DFT results

unrelaxed (coherent) Si0.5Ge0.5(001)-(2×1) layer with the in-plane lattice of Si, −2.0% strain, H-terminated surface, reaction Ge2H6(g) + H* → GeH3* + GeH4(g) (exchange with a surface group; the molecule's Ge atom gives one of its own H atoms to the leaving group, and takes the surface's) at a surface Si atom, 2.36 nm² cell | r2SCAN+rVV10 (remark: not checked against measurements; one random arrangement of the alloy) | reactant adsorption energy (negative if bound): -0.36 eV | energy of the separated products relative to the separated reactants: -0.15 eV | ΔE_rxn from the separated reactants to the adsorbed products, prior to desorption: -0.31 eV | E_des of the gaseous product: 0.15 eV
crystalline InAs (F-43m) containing 6.25 Sn_In impurities per hundred In sites (1.1×10²¹ cm⁻³), periodic array of neutral dopants, at the undoped r2SCAN+rVV10 lattice, no spin-orbit coupling | r²SCAN (remark: not checked against measurements; the sampled k-points may miss some valleys) | EF − E_CBM of the pure host at equal electron concentration with a homogeneous compensating background charge: 1.451 eV
elementary step SiH3OC(CH3)(CHC(CH3)(O))* → SiH2OC(CH3)(CHC(CH3)(O))* + H* over the Ir(211) slab | harmonic transition-state theory on rev-vdW-DF2 (remark: this method missed its lab check on barriers; a pose with a barely broken bond is lower; it probably has a faster way to split; the saddle is mainly another motion than the bond's breaking) | log₁₀(k_−1/s⁻¹), reverse step, per site with θ = 1 for each reacting adsorbate, T = 300 °C: -4.3
substrate-free ZrO2 film 8 cation layers thick, cut parallel to the (-101) plane of the monoclinic P21/c crystal, with 3 HF taken up on each face per 35 Å² cell | r2SCAN+rVV10 (remark: not checked against measurements) | surface relaxation of the metal-layer spacing d_1,2 compared with the bulk crystal (first layer outermost, mean of both surfaces): 2.3 % | surface relaxation of the metal-layer spacing d_2,3 compared with the bulk crystal (first layer outermost, mean of both surfaces): 1.5 % | surface relaxation of the metal-layer spacing d_3,4 compared with the bulk crystal (first layer outermost, mean of both surfaces): 0.5 % | surface relaxation of the metal-layer spacing d_4,5 compared with the bulk crystal (first layer outermost, mean of both surfaces): 1.0 %
gas-phase dissociative electron attachment e⁻ + Sn(OMe)2 → Sn(OMe) + OCH3⁻ | CCSD(T)//ωB97X-D3(BJ) (remark: not checked against measurements) | minimum energy thermochemically required for the reaction at 0 K: 2.07 eV
2H-WS2 [P63/mmc], hydrogen substitutional on sulfur | HSE (remark: this method missed its lab check) | maximum stable charge state: 1 e | minimum stable charge q_min: -1 e
the gas-phase dissociative ionization e⁻ + IrCp(SMe2) → Ir(SMe2)⁺ + Cp + 2 e⁻ | ωB97M-V//ωB97X-D3(BJ) (remark: not checked against measurements; a ground state's spin is unsure) | minimum energy thermochemically required for the reaction at 0 K: 10.12 eV
gas-phase electron-impact dissociative ionization e + SeO(OH) → SeO⁺ + OH + 2e | r2SCAN-D4//ωB97X-D3(BJ) (remark: not checked against measurements) | minimum energy thermochemically required for the reaction at 0 K: 12.71 eV
amorphous InGaZnO_x (In/Ga/Zn molar ratio 5/1/6), In atom (bonded to 6 O; 2.65 Å from the defect) at interstitial H (charge -1; as H on metal; nearest metals Zn at 1.7 Å, Zn at 1.8 Å, In at 2.6 Å, In at 2.9 Å and Ga at 3.0 Å) | LAK on r2SCAN geometries (remark: such values missed their lab check, which had only other elements; a learned potential made the glass; usually not the lowest form at this charge) | ¹¹⁵In quadrupole coupling C_Q (eQV_zz/h): 268 MHz
gas-phase dissociation InMe(NEt2)⁺ → InMe⁺ + NEt2 | ωB97M-V//ωB97X-D3(BJ) (remark: not checked against measurements) | energy change on dissociation at 0 K: 2.76 eV
an isolated pair of neutral Kr and Sb atoms, lowest electronic state found, head-on collision, by centre-of-mass energy | scalar-relativistic PBE0 (remark: not checked against measurements) | minimum internuclear distance at a collision energy of 1 eV: 2.753 angstrom | minimum internuclear distance at a collision energy of 3 eV: 2.254 angstrom | minimum internuclear distance at a collision energy of 10 eV: 1.857 angstrom | minimum internuclear distance at a collision energy of 30 eV: 1.545 angstrom | minimum internuclear distance at a collision energy of 100 eV: 1.212 angstrom | minimum internuclear distance at a collision energy of 300 eV: 0.936 angstrom
outward migration of atomic fluorine at the silicon-terminated (111) surface of CoSi2, the most weakly bound atom of an adsorbed layer of 4.0 F atoms/nm² (2 per cell), with the others left on the surface, from its most stable site 2.58 to 5.16 Å deep to that up to 2.58 Å deep | RPBE + harmonic transition-state theory on rescaled rev-vdW-DF2 geometries and vibrations (remark: not checked against measurements; the thin clean slab is slightly more stable with its upper planes slid; a whole plane shifted sideways, so it may depend on the slab's size; the saddle leads to a state with a displaced host atom) | log₁₀ k (T = 200 °C, k in s⁻¹): 10.0 | log₁₀ k (T = 300 °C, k in s⁻¹): 10.5 | log₁₀ k (T = 400 °C, k in s⁻¹): 10.8
amorphous Al2O3 with 7.2 OH per 100 Å² of surface, reaction O-H* + APTES → O-Si(OEt)2(C3H8N)* + EtOH (APTES = (3-aminopropyl)triethoxysilane), 1.11 nm² cell | rev-vdW-DF2//r2SCAN+rVV10 (remark: r2SCAN+rVV10 missed its lab check on barriers; crowded by its periodic images; one patch of a glass that a learned potential made; the slab has a lower form) | Ea from the adsorbed state: 1.23 eV | ETS − E(separated reactants): -0.86 eV
amorphous Ga-Zn oxide (Ga:Zn = 1:2), O atom (bonded to 1 Ga and 2 Zn at 1.82 to 1.98 Å), defect-free, quenched sample 2 | r²SCAN (remark: such values missed their lab check; a learned potential made the glass) | electric quadrupole coupling constant C_Q of the O-17 nucleus: 4.60 MHz | quadrupolar asymmetry parameter ηQ: 0.24
tetragonal ZrO2:Ce (P42/nmc, Ce at 12.5% of cations), clamped to the polar phase's (111) plane at -2% biaxial strain, in its own lowest orientation, one quasi-random Zr28Ce4O64 cell | r²SCAN (remark: not checked against measurements) | mean optical dielectric constant: 5.30
W(NtBu)2(NMe2)2 adsorbed on bare Mo(110), coverage 0.65 per nm², reacted: split into WC10H24N3 (on Mo) and C2H6N (on Mo), 1 W-N bond opened | vdW-DF2 (remark: the same calculation in r2SCAN+rVV10 missed its lab check; other products may be lower) | reactive adsorption energy E_ads vs. gas-phase adsorbate (more negative = stronger binding): -3.00 eV
gas-phase dissociation BH2(SiMe3) → BH2 + SiMe3 | r2SCAN-D4//ωB97X-D3(BJ) (remark: not checked against measurements) | bond dissociation energy at 0 K: 3.44 eV
InCu4Ca [F-43m], r2SCAN structure | HSE06 + Boltzmann transport with a constant mean free path (remark: the same calculation in r2SCAN missed its lab check; the mean Hall coefficient's sign depends on the scattering that is assumed) | ordinary RH at 295 K (low-field limit, negative if electron-like): -1.10 ×10⁻¹⁰ m³/C
HNMe2 adsorbed on amorphous SiO2 with 4.1 F per nm², coverage 0.69 per nm², intact | HSE06-D3//r2SCAN+rVV10 (remark: not checked against measurements; one small patch, and a learned potential made the glass; the surface is metastable, as it has a lower form) | adsorption energy, negative when adsorption is favourable: -0.73 eV
InGaZnO4 in a low-density amorphous state at 5.24 g/cm³, O atom (bonded to 2 Ga and 1 Zn; 3.45 Å from the defect) at an O vacancy (charge +2; the missing O was bonded to 2 Ga and 1 Zn; nearest metals Ga at 1.8 Å, Ga at 2.0 Å, Zn at 2.3 Å, Zn at 3.0 Å and Zn at 3.7 Å) | r²SCAN (remark: not checked against measurements; a learned potential made the glass; includes a lasting rearrangement of the glass; without the cell's charged background, about 0.2 eV higher per unit of positive charge; with the core hole its sign may differ) | initial-state O 1s binding energy relative to the average for oxygen in the defect-free film: -0.07 eV | initial-state O 1s core-level shift (CLS) from the same atom's binding energy in the pristine structure: -0.06 eV
Cd-substituted m-phase ZrO2 (P21/c) with a Cd cation fraction of 3.12% and a compensating O-vacancy fraction of 1.56%, stress-free, one quasi-random Zr31CdO63 cell | r²SCAN (remark: not checked against measurements) | energy above the polar orthorhombic phase (Pca2_1): -48.8 meV per formula unit
Si dangling bond back-bonded to two Si and one O near the Al2O3/Si(001) interface, 0.6 Å into the Si from interface 1, the upper (001) face of Si against Al2O3, total charge 0, reaction: Si• + HCl → Si-Cl + H | RPBE (remark: one path at one site in one model; the released atom ends up bonded, not free; not checked against measurements) | initial-state energy relative to the isolated neutral dangling bond and gas-phase HCl: 1.68 eV | ΔE_rxn (separated reactants → separated products): 1.68 eV
amorphous InGaZnO_x (In/Ga/Zn molar ratio 4/1/1), Zn atom (bonded to 5 O at 1.94 to 2.28 Å), defect-free, quenched sample 1 | LAK on r2SCAN geometries (remark: such values missed their lab check; a learned potential made the glass) | electric quadrupole interaction constant C_Q(⁶⁷Zn): -33.0 MHz
Langmuir–Hinshelwood step RhCl(PF3)2* + H* → Rh(PF3)2* + HCl* on the (111) surface of Rh precovered with 12.7 H per nm², 1.57 nm² cell | harmonic transition-state theory on rev-vdW-DF2 (remark: this method missed its lab check on clean surfaces' barriers; may be too fast, as any rise to the separated fragments isn't counted) | log10 of the forward reaction rate per site in s⁻¹ at unit coverages and 200 °C: 0.8 | log10 of the forward reaction rate per site in s⁻¹ at unit coverages and 300 °C: 3.1 | log10 of the forward reaction rate per site in s⁻¹ at unit coverages and 400 °C: 4.7
perovskite BaZrO3 with 2 Ba replaced by Ca in a supercell of 8 formula units, one quasi-random cell, stress-free, space group Pmm2, pseudocubic axes a ≤ b ≤ c, single domain at 0 K and fixed strain | GGA-PBEsol (remark: the same calculation in r2SCAN+rVV10 missed its lab check; the perovskite cell's tilts and polarity may come from its cation order; the cell is polar, so this may be a frozen ferroelectric's response) | avg. static dielectric constant κ: 52.5 | static κ along the a axis: 60.4 | static permittivity εb: 49.7 | static permittivity εc: 47.2
α-AlF3(01-12) at the pentacoordinated surface site, reaction Al* + 3 F* + 2 HNMe2(g) → Al vacancy + AlF(NMe2)2(g) + 2 HF(g) at a top Al atom (originally bonded to 5 F), 1.92 nm² cell | r2SCAN+rVV10 (remark: this method missed its lab check on which materials etch) | total reaction energy per atom removed: 7.71 eV
GaAs, nickel at an interstitial site, neutral | HSE | on-site spring constant k_min of nickel in the most compliant direction: 1.3 eV/Å² | Ni self-force constant in the principal direction of intermediate stiffness: 4.7 eV/Å² | on-site force constant of Ni along the stiffest direction: 4.7 eV/Å²
the aqueous conversion of [Hg(C3H3O4)(OH)(H2O)2] (distorted seesaw, singlet, ligand bound by 1 carboxyl O, protonated at carboxyl O) to [Hg(C3H3O4)(OH)(H2O)] (T-shaped, singlet, ligand bound by 1 carboxyl O, protonated at carboxyl O), balanced by liquid water; ligand, in any protonation state: malonate | LC-ωPBE-D3(BJ)/SMD//B3LYP-D4 with no outer waters (remark: not checked against measurements) | standard Gibbs free energy change at 25 °C: -10.4 kJ mol⁻¹
fragmentation of surface-bound SiI2N(C(CH3)(NCH3))(CH3) into SiI2 and N,N'-dimethylacetamidinate (Me-amd) adsorbates on MnP-type RhSi(011) with silicon termination (lattice constants b < a < c), Me-amd: N,N'-dimethylacetamidinate | harmonic transition-state theory on optB88-vdW//rev-vdW-DF2 (remark: the same calculation in rev-vdW-DF2 missed its lab check on barriers) | log10 kf(200 °C) in s⁻¹: 6.6 | log10 kf(300 °C) in s⁻¹: 7.6 | log10 kf(400 °C) in s⁻¹: 8.3 | log₁₀(k_−1/s⁻¹), reverse step, per site with θ = 1 for each reacting adsorbate, T = 300 °C: 4.6
gas-phase ion-pair formation e⁻ + Ga(SMe)3 → Ga(SMe)2⁺ + SMe⁻ + e⁻ | B2GP-PLYP-D3(BJ)//ωB97X-D3(BJ) (remark: not checked against measurements) | minimum energy thermochemically required for the reaction at 0 K: 8.30 eV
the reaction CH2* → CH* + H* on Si/Ti-terminated C54-TiSi2(131) (axes a < b < c) | RPBE//rev-vdW-DF2 (remark: not checked against measurements) | reaction energy at infinite separation of the adsorbed species: 0.25 eV
HfSiO4 [I41/amd], interstitial C | HSE | closest carbon–oxygen distance, charge state +4: 1.24 angstrom | closest carbon–oxygen distance, charge state +2: 1.29 angstrom | closest carbon–oxygen distance, charge state 0: 1.25 angstrom | closest carbon–oxygen distance, charge state -1: 1.39 angstrom | closest carbon–oxygen distance, charge state -2: 1.51 angstrom